Q: What does PET-OMat-S (machine-learned potential) give for rhombohedral Mg5S2Se2Te in R3m?
A: The B0 is 44 GPa.

Q: What does r2SCAN+D4 give for T′-La2CuO4 (remark: doubtful)?
A: The N(E) within ~0.2 eV of EF is 0.105 states/eV per atom.